Crystal	Symmetry	Case	Functional	Remark	Result
MgCd₇SSe₇	P3m1, No. 156	biaxially strained by -1% in the (0001) plane	PET-OMAD-S+D3(BJ) (machine-learned potential)	-	lowest optical-branch frequency at the BZ center (negative for an imaginary mode) 14.26 cm^-1
In₂SbBi	I4̄2d, No. 122	-	DFT-HSE06	-	V/N 36.7 Å³/atom
PbZnTe₂	P3m1, No. 156	-	DFT (LDA)	without LO-TO splitting	highest optical phonon frequency at Γ 220 cm^-1
Ba₄Pd₃PtTe₄	C2, No. 5	-	DFT-HSE06	-	average electron effective mass 0.16 m₀
CaCo₂SiSb	I4mm, No. 107	biaxially strained by -1.2% in the (001) plane	optB88-vdW	-	density of states N(E) averaged over approximately EF ± 0.2 eV 0.558 states/eV per atom
MgRhCuSn	F4̄3m, No. 216	-	DFT-HSE06	-	lowest optical-branch frequency at the BZ center (negative for an imaginary mode) 102.5 cm^-1
Sc3Sb2Se	P-3m1	on the lattice of Y3Sb2Se	DFT-r2SCAN	-	c-axis resistivity scaling figure of merit (ρ0λ) 25.40 10⁻¹⁶ Ω m²
Mn₂CoZn	P4mm, No. 99	P = 2.5 GPa	DFT (LDA)	-	magnetization M 1.54 μB/atom
CaIr₂SiP	I4mm, No. 107	fixed CaCo₂SiP cell	DFT-PBEsol	-	calculated bandgap 0.00 eV
Al₅P₃Sb₂	R3m, No. 160	-4.5% biaxial strain in (101̄0), no Poisson relaxation	DFT-HSE06	doubtful: the gap is so narrow that the bands may be crossed or inverted	calculated smallest direct gap 0.971 eV
Cs₂PdF₆	Fm3̄m, No. 225	-	DFT-PBEsol	-	ν (Hill average) 0.319; longitudinal sound velocity vl (polycrystalline) 2.435 km/s; speed of sound (shear waves, polycrystal) 1.256 km/s; θD from elastic constants 154.7 K
NaAg4Br5	I4/mmm	-	GFN1-xTB (tight binding)	-	elastic constant C33 84.26 GPa; elastic constant C44 5.88 GPa; ν (Hill average) 0.398; longitudinal sound velocity vl (polycrystalline) 3.293 km/s; speed of sound (shear waves, polycrystal) 1.354 km/s; θD from elastic constants 156.3 K